Computed values

r2SCAN meta-GGA predicts that monoclinic Ba8N4BrClI2 (P2/m) has an excess enthalpy over a mechanical mixture of R-3m Ba4N2BrI and R-3m Ba4N2ClI of 1.702 meV/atom.